First-principles data

polar orthorhombic Hf0.5Zr0.5O2 (space group 29) with a cation-site Ti fraction of 12.5%, (001) film, -2% biaxial strain, Hf14Zr14Ti4O64 SQS cell, single domain, axis 1 = long axis, axis 3 ∥ P (fluorite reference) by DFT-LDA (remark: not checked against measurements) -> elastic constant C11 471 GPa, elastic constant C22 408 GPa, elastic constant C33 418 GPa, elastic constant C23 156 GPa, elastic constant C13 150 GPa, elastic constant C12 211 GPa
gaseous Mn(iPr-amd)2, name: bis(N,N'-diisopropylacetamidinato)manganese by binary-encounter-Bethe (BEB) theory on G0W0 levels//ωB97X-D3(BJ) (remark: not checked against measurements) -> total electron-impact ionization cross section at 8 eV 0.308 Å², total electron-impact ionization cross section at 10 eV 1.42 Å², total electron-impact ionization cross section at 12 eV 3.26 Å², total electron-impact ionization cross section at 15 eV 9.22 Å², total electron-impact ionization cross section at 20 eV 22.4 Å², total electron-impact ionization cross section at 30 eV 41.2 Å²
baddeleyite-type HfO2, (S_O + V_O) complex, q = -2, 3-fold coordinated O site, host O–Hf bond lengths 2.04–2.14 Å by r2SCAN meta-GGA -> Bader charge of O (one atom 2.8 Å from the defect's centre) -1.39 e, Bader charge of O (one atom 3.1 Å from the defect's centre) -1.30 e, Bader charge of O (one atom 3.2 Å from the defect's centre) -1.29 e, Bader charge of O (one atom 3.3 Å from the defect's centre) -1.38 e, Bader charge of Hf (one atom 3.6 Å from the defect's centre) 2.14 e, Bader charge of O (mean over 2 atoms 3.8 Å from the defect's centre) -1.31 e
reaction Ta(CH3C(CH2)(CH3)N)* → Ta* + CH3C(CH2)(CH3)N* on Si-terminated TaSi2(10-12) precovered with 15.7 Si per nm², supercell area of 1.53 nm² by RPBE//rev-vdW-DF2 (remark: this method puts whole depositions too far uphill; the surface itself rearranges; the layer rearranges into a lower form than its reference; an adsorbed state may be short-lived; the layer has a lower arrangement that the search missed; the layer is metastable) -> reaction energy (each species adsorbed separately) 0.47 eV